When Ba35GeO36 (space group P3m1) is calculated with DFT (r2SCAN), the net magnetization is 0.0 μ_B/atom.
When the H(i) defect in CuHgBe2AlTe5 (space group C222) is calculated with the study of a defect (r2SCAN, against HSE06's band edges), the defect formation energy at mid-gap under the most favorable growth conditions is 1.21 eV.
We ran DD-RSH-CAM, with the vacuum from r2SCAN on the (0001) surface of Ba2SnB6S12 (space group R-3) and found that its IP (DD-RSH-CAM, most stable surface) is 5.64 eV and its electron affinity (EA) from the DD-RSH-CAM hybrid functional is 2.80 eV.
We ran hybrid DFT (HSE06) on LiMgSbO4 (space group I-42d) and found that its calculated bandgap is 4.5 eV.
When SrTh3Sb2 (space group P4/nmm) is calculated with r2SCAN+rVV10, the net magnetization is 0.0 μ_B/atom.
When CsTiS2 (space group Immm) is calculated with DFT (r2SCAN) (remark: the magnetic order is undecided), the net magnetization is 0.0 μ_B/atom.
We ran BEEF-vdW on MgGaAlO4 (space group Imma) (compare: structure) and found that its formation energy calculated with the BEEF-vdW functional is -2.546 eV per atom, its formation energy uncertainty from the BEEF-vdW ensemble is 0.295 eV per atom, its σ(ΔE) relative to the lower-energy polymorph reported in its trial is 22 meV atom⁻¹ and its fraction of the ensemble placing it below the lower-energy structure in its trial report is 6 %.
We ran DFT (r2SCAN) on Fe8Co16Sn7B (space group Fm-3m) and found that its density is 9.07 g/cc, its E_compound − E_competing phases is 114 meV atom⁻¹, its crystal binding energy relative to isolated atoms is 4.45 eV per atom and its total density of states (TDOS) at EF is 0.14 per eV per atom.
When Ta3AlC2 (space group P6_3/mmc) is calculated with r2SCAN+rVV10, the density is 12.52 g/cc, the E_compound − E_competing phases is -13 meV atom⁻¹, the crystal binding energy relative to isolated atoms is 8.03 eV per atom and the total density of states (TDOS) at EF is 0.07 per eV per atom. Experiment gives it a density of 12.2 g/cm³ (theoretical density from lattice parameters).
When the (0001) surface of ε-NiIn (space group P6/mmm) is calculated with the study of a molecule's splitting in DFT (r2SCAN, on a path from the gas that only a learned potential relaxed) (remark: on the Ni3In side of (0001)), the energy barrier for dissociating gaseous H2S on the surface (r²SCAN) is 0.00 eV.
When Li2CuSbSe4 (space group I-42m) is calculated with r2SCAN+rVV10, the net magnetization is 0.0 μ_B/atom.
When RaSr2(O2)3 (space group P-1) is calculated with DFT (r2SCAN), the shear modulus of elasticity is 39 GPa and the Young modulus is 100 GPa.
We ran r2SCAN+rVV10 on CsLa7As4Te2Se (space group I-4m2) and found that its density is 5.80 g/cc, its E_compound − E_competing phases is 66 meV atom⁻¹, its crystal binding energy relative to isolated atoms is 5.12 eV per atom and its total density of states (TDOS) at EF is 0.48 per eV per atom.
We ran hybrid DFT (HSE06) on ZnGa2TiN4 (space group Pmn21) and found that its volume is 12 Å³/atom.
We ran DFT (r2SCAN) on YTaSb2O7 (space group C222_1) and found that its volume is 14 Å³/atom.
When PdGe7V16O48 (space group P-1) is calculated with r2SCAN+U, the bulk modulus B0 is 188 GPa.